Within HSE06 hybrid DFT, monoclinic CdHg2S3 (C2, monoclinic) is found to have a theoretical bandgap energy of 2.45 eV.
Within r2SCAN meta-GGA, sodalite-type C4A3 is found to have a net magnetic moment μ of 0.00 μ_B/atom.